First-principles data

- amorphous InGaZnO_x (In/Ga/Zn molar ratio 2/1/2), O atom (bonded to 2 In, 1 Ga and 1 Zn at 1.92 to 2.23 Å), defect-free quenched configuration #3: LAK on r2SCAN geometries (remark: such values missed their lab check; a learned potential made the glass; the sign means little, as η is near 1) C_Q(¹⁷O) 1.75 MHz
- amorphous In-Zn mixed oxide with a molar In-to-Zn ratio of 1:3, O atom (bonded to 2 In and 2 Zn at 1.93 to 2.22 Å), defect-free quenched configuration #3: HSE06 on r2SCAN geometries (remark: such values missed their lab check; a learned potential made the glass; the sign means little, as η is near 1) C_Q(¹⁷O) 2.60 MHz
- amorphous In-Ga mixed oxide with a molar In-to-Ga ratio of 1:5, O atom (bonded to 2 In and 1 Ga; 2.73 Å from the defect) at an O vacancy holding one H (charge -1; as H on metal; the missing O was bonded to 3 Ga; nearest metals Ga at 1.8 Å, Ga at 1.9 Å, Ga at 2.2 Å, Ga at 3.3 Å and Ga at 3.9 Å): HSE06 on r2SCAN geometries (remark: such values missed their lab check; a learned potential made the glass; metals trap two of the electrons, and in HSE06 such forms are almost never as stable as charge +1) C_Q(¹⁷O) 5.97 MHz
- amorphous InGaZnO_x (In/Ga/Zn molar ratio 2/1/3), O atom (bonded to 1 In and 3 Zn; 2.98 Å from the defect) at an O vacancy holding one H (charge +1; as H on metal; the missing O was bonded to 2 In and 2 Zn; nearest metals In at 1.9 Å, Zn at 1.9 Å, In at 2.4 Å, Zn at 2.4 Å and Zn at 3.7 Å): LAK on r2SCAN geometries (remark: such values missed their lab check; a learned potential made the glass) C_Q(¹⁷O) -2.62 MHz
- amorphous In-Ga mixed oxide with a molar In-to-Ga ratio of 3:1, O atom (bonded to 4 In at 2.12 to 2.39 Å), defect-free quenched configuration #2: HSE06 on r2SCAN geometries (remark: such values missed their lab check; a learned potential made the glass) C_Q(¹⁷O) 3.50 MHz
- glassy InGaZnO$_4$, O atom (bonded to 2 In and 1 Ga; 2.57 Å from the defect) at interstitial H (charge -1; as H on metal; nearest metals In at 1.9 Å, In at 2.0 Å, Ga at 3.2 Å, Ga at 3.3 Å and Ga at 3.4 Å): LAK on r2SCAN geometries (remark: such values missed their lab check; a learned potential made the glass; usually not the lowest form at this charge; includes a lasting rearrangement of the glass; the sign means little, as η is near 1) C_Q(¹⁷O) -2.36 MHz
- amorphous Ga-Zn mixed oxide with a molar Ga-to-Zn ratio of 1:2, O atom (bonded to 1 Ga and 2 Zn; 2.75 Å from the defect) at an O vacancy (charge 0; the missing O was bonded to 2 Ga and 1 Zn; nearest metals Ga at 1.5 Å, Ga at 1.6 Å, Zn at 2.0 Å, Zn at 2.7 Å and Zn at 3.6 Å): HSE06 on r2SCAN geometries (remark: such values missed their lab check; a learned potential made the glass) C_Q(¹⁷O) 5.01 MHz
- amorphous In-Ga-Zn oxide (In:Ga:Zn = 4:1:1), O atom (bonded to 1 In, 1 Ga and 1 Zn; 3.54 Å from the defect) at interstitial H (charge +1; as a hydroxyl; nearest metals In at 2.3 Å, In at 2.6 Å, Zn at 2.6 Å, In at 2.6 Å and In at 2.8 Å): LAK on r2SCAN geometries (remark: such values missed their lab check; a learned potential made the glass) C_Q(¹⁷O) 3.72 MHz
- amorphous In-Zn mixed oxide with a molar In-to-Zn ratio of 5:1, O atom (bonded to 3 In and 1 Zn; 3.56 Å from the defect) at interstitial H (charge +1; as a hydroxyl; nearest metals Zn at 2.2 Å, In at 2.5 Å, In at 2.5 Å, Zn at 2.7 Å and In at 2.8 Å): LAK on r2SCAN geometries (remark: such values missed their lab check; a learned potential made the glass; the sign means little, as η is near 1) C_Q(¹⁷O) -1.41 MHz
- glassy Ga$_2$O$_3$, O atom (bonded to 3 Ga; 2.46 Å from the defect) at an O vacancy (charge +2; the missing O was bonded to 3 Ga; nearest metals Ga at 2.1 Å, Ga at 2.4 Å, Ga at 3.0 Å, Ga at 3.2 Å and Ga at 3.5 Å): HSE06 on r2SCAN geometries (remark: such values missed their lab check; a learned potential made the glass; the structure isn't a minimum in HSE06; includes a lasting rearrangement of the glass) C_Q(¹⁷O) 4.57 MHz
- amorphous In-Ga oxide (In:Ga = 1:2), O atom (bonded to 2 In and 1 Ga at 1.80 to 2.09 Å), defect-free, quenched sample 2: DFT-r2SCAN (remark: such values missed their lab check; a learned potential made the glass; the sign means little, as η is near 1) C_Q(¹⁷O) -4.53 MHz, electric field gradient asymmetry parameter 0.93
- amorphous InGaZnO_x (In/Ga/Zn molar ratio 1/1/4), O atom (bonded to 1 In and 3 Zn; 2.84 Å from the defect) at interstitial H (charge +1; as a hydroxyl; nearest metals Zn at 2.5 Å, Zn at 2.5 Å, In at 2.6 Å, Zn at 2.7 Å and In at 2.7 Å): HSE06 on r2SCAN geometries (remark: such values missed their lab check; a learned potential made the glass; includes a lasting rearrangement of the glass; the sign means little, as η is near 1) C_Q(¹⁷O) -3.00 MHz
- amorphous In-Zn mixed oxide with a molar In-to-Zn ratio of 1:5, O atom (bonded to 1 In and 3 Zn at 1.94 to 2.20 Å), defect-free quenched configuration #2: LAK on r2SCAN geometries (remark: such values missed their lab check; a learned potential made the glass; the sign means little, as η is near 1) C_Q(¹⁷O) 1.73 MHz
- amorphous Ga-Zn mixed oxide with a molar Ga-to-Zn ratio of 1:1, O atom (bonded to 2 Ga and 2 Zn at 1.92 to 2.04 Å), defect-free quenched configuration #2: DFT-r2SCAN (remark: such values missed their lab check; a learned potential made the glass) C_Q(¹⁷O) 2.90 MHz, electric field gradient asymmetry parameter 0.73
- amorphous In-Zn mixed oxide with a molar In-to-Zn ratio of 1:1, O atom (bonded to 3 In and 1 Zn; 2.74 Å from the defect) at an O vacancy (charge 0; the missing O was bonded to 2 In and 1 Zn; nearest metals In at 1.7 Å, Zn at 1.7 Å, In at 1.8 Å, Zn at 3.4 Å and Zn at 3.5 Å): DFT-r2SCAN (remark: such values missed their lab check; a learned potential made the glass) C_Q(¹⁷O) 4.49 MHz, electric field gradient asymmetry parameter 0.33
- amorphous In-Ga-Zn oxide (In:Ga:Zn = 3:1:1), O atom (bonded to 1 In and 2 Ga; 3.10 Å from the defect) at an O vacancy holding two H (charge 0; as two H on metals; the missing O was bonded to 3 In and 1 Ga; nearest metals Ga at 1.8 Å, In at 2.3 Å, In at 2.7 Å, In at 2.7 Å and In at 3.4 Å): DFT-r2SCAN (remark: such values missed their lab check; a learned potential made the glass) C_Q(¹⁷O) 4.92 MHz, electric field gradient asymmetry parameter 0.66
- amorphous InGaZnO_x (In/Ga/Zn molar ratio 5/1/3), O atom (bonded to 1 In and 2 Zn at 1.99 to 2.04 Å), defect-free quenched configuration #2: LAK on r2SCAN geometries (remark: such values missed their lab check; a learned potential made the glass) C_Q(¹⁷O) -4.60 MHz
- amorphous Ga-Zn mixed oxide with a molar Ga-to-Zn ratio of 5:1, O atom (bonded to 3 Ga; to 4 Ga without the defect; 3.98 Å from the defect) at interstitial H (charge -1; as a hydroxyl; nearest metals Ga at 2.3 Å, Ga at 2.4 Å, Ga at 2.4 Å, Ga at 2.9 Å and Ga at 3.0 Å): HSE06 on r2SCAN geometries (remark: such values missed their lab check; a learned potential made the glass; metals trap two of the electrons, and in HSE06 such forms are almost never as stable as charge +1) C_Q(¹⁷O) 6.14 MHz
- amorphous InGaZnO_x (In/Ga/Zn molar ratio 1/1/2), O atom (bonded to 4 Zn; 3.22 Å from the defect) at interstitial H (charge +1; as a hydroxyl; nearest metals Zn at 2.2 Å, Zn at 2.5 Å, Zn at 2.5 Å, In at 2.7 Å and Zn at 3.1 Å): HSE06 on r2SCAN geometries (remark: such values missed their lab check; a learned potential made the glass) C_Q(¹⁷O) -2.59 MHz
- amorphous In-Ga-Zn oxide (In:Ga:Zn = 1:3:2), O atom (bonded to 2 Ga and 1 Zn at 1.82 to 1.94 Å), defect-free, quenched sample 1: r2SCAN with semicore states (remark: such values missed their lab check; a learned potential made the glass) C_Q(¹⁷O) 4.39 MHz
- amorphous In-Ga-Zn oxide (In:Ga:Zn = 2:2:1), O atom (bonded to 3 In and 1 Ga; 3.86 Å from the defect) at interstitial H (charge -1; as a hydroxyl; nearest metals Ga at 2.4 Å, In at 2.6 Å, In at 2.7 Å, In at 3.2 Å and In at 3.2 Å): LAK on r2SCAN geometries (remark: such values missed their lab check; a learned potential made the glass; metals trap two of the electrons, and in HSE06 such forms are almost never as stable as charge +1; includes a lasting rearrangement of the glass) C_Q(¹⁷O) 2.60 MHz
- amorphous Ga-Zn mixed oxide with a molar Ga-to-Zn ratio of 2:1, O atom (bonded to 3 Ga at 1.85 to 1.91 Å), defect-free quenched configuration #1: DFT-r2SCAN (remark: such values missed their lab check; a learned potential made the glass) C_Q(¹⁷O) 5.13 MHz, electric field gradient asymmetry parameter 0.20
- amorphous In-Ga-Zn oxide (In:Ga:Zn = 2:1:1), O atom (bonded to 1 In, 1 Ga and 1 Zn; 3.94 Å from the defect) at an O vacancy holding one H (charge +1; as H on metal; the missing O was bonded to 2 In, 1 Ga and 1 Zn; nearest metals In at 2.1 Å, Zn at 2.2 Å, In at 2.2 Å, Ga at 2.5 Å and Zn at 3.0 Å): HSE06 on r2SCAN geometries (remark: such values missed their lab check; a learned potential made the glass) C_Q(¹⁷O) 3.46 MHz
- amorphous InGaZnO_x (In/Ga/Zn molar ratio 2/3/1), O atom (bonded to 1 In, 1 Ga and 1 Zn at 1.89 to 2.08 Å), defect-free quenched configuration #2: LAK on r2SCAN geometries (remark: such values missed their lab check; a learned potential made the glass) C_Q(¹⁷O) 5.04 MHz
- amorphous In-Ga-Zn oxide (In:Ga:Zn = 3:1:2), O atom (bonded to 3 In and 1 Zn; 3.42 Å from the defect) at an O vacancy (charge 0; the missing O was bonded to 2 In, 1 Ga and 1 Zn; nearest metals In at 1.5 Å, In at 1.7 Å, Ga at 2.3 Å, Zn at 2.9 Å and Ga at 3.4 Å): DFT-r2SCAN (remark: such values missed their lab check; a learned potential made the glass; includes a lasting rearrangement of the glass; the sign means little, as η is near 1) C_Q(¹⁷O) -1.94 MHz, electric field gradient asymmetry parameter 0.97
- amorphous Ga-Zn oxide (Ga:Zn = 1:5), O atom (bonded to 4 Zn at 1.93 to 2.05 Å) (the lower in coupling of 2 such), defect-free, quenched sample 2: HSE06 on r2SCAN geometries (remark: such values missed their lab check; a learned potential made the glass) C_Q(¹⁷O) -2.75 MHz
- amorphous In-Zn mixed oxide with a molar In-to-Zn ratio of 2:1, O atom (bonded to 3 In; to 4 In without the defect; 1.77 Å from the defect) at interstitial H (charge +1; as a hydroxyl; nearest metals In at 2.4 Å, In at 2.7 Å, In at 2.8 Å, In at 2.9 Å and In at 3.3 Å): DFT-r2SCAN (remark: such values missed their lab check; a learned potential made the glass) C_Q(¹⁷O) 2.94 MHz, electric field gradient asymmetry parameter 0.80
- amorphous InGaZnO_x (In/Ga/Zn molar ratio 1/3/6), O atom (bonded to 2 Ga; 3.35 Å from the defect) at interstitial H (charge -1; as H on metal; nearest metals Ga at 1.6 Å, In at 2.4 Å, Zn at 2.9 Å, Ga at 2.9 Å and Ga at 3.0 Å): LAK on r2SCAN geometries (remark: such values missed their lab check; a learned potential made the glass; usually not the lowest form at this charge; the sign means little, as η is near 1) C_Q(¹⁷O) 4.77 MHz
- amorphous InGaZnO_x (In/Ga/Zn molar ratio 4/2/3), O atom (bonded to 3 In and 1 Ga; 3.83 Å from the defect) at an O vacancy holding two H (charge +2; as one H on metal and a hydroxyl; the missing O was bonded to 4 In; nearest metals In at 2.1 Å, In at 2.3 Å, In at 2.6 Å, In at 2.6 Å and In at 3.3 Å): LAK on r2SCAN geometries (remark: such values missed their lab check; a learned potential made the glass) C_Q(¹⁷O) -2.36 MHz
- amorphous In-Ga mixed oxide with a molar In-to-Ga ratio of 2:1, O atom (bonded to 1 In and 2 Ga at 1.83 to 2.13 Å), defect-free quenched configuration #1: LAK on r2SCAN geometries (remark: such values missed their lab check; a learned potential made the glass) C_Q(¹⁷O) 5.38 MHz
- glassy In$_2$O$_3$, O atom (bonded to 4 In at 2.17 to 2.23 Å), defect-free quenched configuration #2: HSE06 on r2SCAN geometries (remark: such values missed their lab check; a learned potential made the glass) C_Q(¹⁷O) 2.75 MHz
- amorphous InGaZnO_x (In/Ga/Zn molar ratio 10/1/1), O atom (bonded to 4 In; 2.99 Å from the defect) at an O vacancy (charge +2; the missing O was bonded to 3 In and 1 Zn; nearest metals In at 2.5 Å, In at 2.5 Å, In at 2.6 Å, Zn at 2.7 Å and In at 3.3 Å): DFT-r2SCAN (remark: such values missed their lab check; a learned potential made the glass) C_Q(¹⁷O) 1.95 MHz, electric field gradient asymmetry parameter 0.58